Computed values

Q: What does r2SCAN+rVV10//rev-vdW-DF2 give for the reaction CH3CH2CH3* → CH3CH2CH2* + H* on Rh(100) (remark: the same calculation in rev-vdW-DF2 missed its lab check)?
A: The activation barrier from the adsorbed reactant is 0.42 eV and the energy of the transition state relative to the gas-phase reactant is -0.17 eV.

Q: What does r2SCAN+rVV10//rev-vdW-DF2 give for the reaction CH3OH* → CH3O* + H* on Ir(111) precovered with 7.8 Cl per nm² (1.03 nm² cell) (remark: the same calculation in rev-vdW-DF2 missed its lab check on clean surfaces' barriers; the layer rearranges into a higher form than its reference, and a lower one may exist; the search may have missed a lower arrangement of the layer)?
A: The activation barrier from the adsorbed reactant is 1.55 eV, the reverse activation barrier from the separately adsorbed products is 0.38 eV, the energy of the transition state relative to the gas-phase reactant is 0.73 eV and the energy of the transition state less that on the clean surface, both relative to the gas is 0.86 eV.

Task: estimate the rev-vdW-DF2 result for the reaction RuO3* → RuO2* + O* on Ru(0001) precovered with 15.7 Si per nm² (1.02 nm² cell) (remark: this method missed its lab check on clean surfaces' barriers; the surface itself rearranges; an adsorbed state may be short-lived; the barrier may be far too high, as the path may not begin at the reactant's lowest pose; the layer is metastable; only an estimate, as no saddle converged).
Answer: activation barrier from the adsorbed reactant 0.37 eV

Q: What does rev-vdW-DF2 give for H₂O* → OH* + H* on Mo(110) precovered with 1.8 CH₂CHCHCH₂/nm² (surface cell area 1.12 nm²) (remark: this method missed its lab check on clean surfaces' barriers; the layer has a lower arrangement that the search missed)?
A: The activation barrier from the adsorbed reactant is 0.33 eV, the reverse activation barrier from the separately adsorbed products is 1.87 eV and the energy of the transition state less that on the clean surface, both relative to the gas is 0.04 eV.